Simulation summary

SrZrSb₂O₈ in Cmmm, orthorhombic by HSE06 hybrid DFT → G_VRH 80.39 GPa, Young's modulus (Voigt–Reuss–Hill average) 208.6 GPa, Poisson's ratio νH in the Hill approximation 0.297, vL (polycrystal) 6.959 km/s, polycrystalline transverse sound velocity 3.737 km/s, ΘD (elastic) 525.3 K
Hf₄Fe₂PdPtSb₄ in I4̄, tetragonal by PET-OMat-S (machine-learned potential) → G_VRH 67.85 GPa, Young's modulus (Voigt–Reuss–Hill average) 174.5 GPa, Γ-point frequency of the computational cell's topmost phonon branch 249.3 cm-1, excess enthalpy over a mechanical mixture of I4̄2d Hf₂FePtSb₂ and I4̄2d Hf₂FePdSb₂ 0.063 meV/atom, Poisson's ratio νH in the Hill approximation 0.286, vL (polycrystal) 4.511 km/s
HfTi4N4 in I4/m by SevenNet-0 (machine-learned potential) → G_VRH 114.7 GPa, Young's modulus (Voigt–Reuss–Hill average) 296.6 GPa, C11 418.8 GPa, C12 140.1 GPa, C13 139.6 GPa, C33 477.7 GPa
Ni₃PdGe₄ in Cc, monoclinic by MACE-MPA-0 (machine-learned potential) → G_VRH 46.40 GPa, Young's modulus (Voigt–Reuss–Hill average) 123.4 GPa, Γ-point frequency of the computational cell's topmost phonon branch 246.2 cm-1, excess enthalpy over a mechanical mixture of Pnma NiGe and Pnma PdGe 24.85 meV/atom, Poisson's ratio νH in the Hill approximation 0.330, vL (polycrystal) 4.716 km/s
Cu₂Pd₈Pt in C2/m, monoclinic by MACE-MPA-0 (machine-learned potential) → G_VRH 52.96 GPa, Young's modulus (Voigt–Reuss–Hill average) 142.7 GPa, Γ-point frequency of the computational cell's topmost phonon branch 191.1 cm-1, Poisson's ratio νH in the Hill approximation 0.347, vL (polycrystal) 4.365 km/s, polycrystalline transverse sound velocity 2.110 km/s
LiTaNb₂O₈ in P1̄, triclinic by DFT (PBEsol) → G_VRH 60.79 GPa, Young's modulus (Voigt–Reuss–Hill average) 153.5 GPa, Γ-point frequency of the computational cell's topmost phonon branch 895.9 cm-1, excess enthalpy over a mechanical mixture of P21/c LiNb₃O₈ and P21/c LiTa₃O₈ -0.223 meV/atom, Poisson's ratio νH in the Hill approximation 0.263, vL (polycrystal) 5.567 km/s
Mg₈Bi in I4/mmm, tetragonal by PET-OMat-S (machine-learned potential) → G_VRH 15.98 GPa, Young's modulus (Voigt–Reuss–Hill average) 42.29 GPa, C11 63.64 GPa, C12 29.94 GPa, C13 28.30 GPa, C33 59.18 GPa
Cd₂HgSe₂Te in P3m1, trigonal by DFT (PBEsol) → G_VRH 14.27 GPa, Young's modulus (Voigt–Reuss–Hill average) 38.93 GPa, C11 71.50 GPa, C12 38.39 GPa, C13 33.51 GPa, C33 75.27 GPa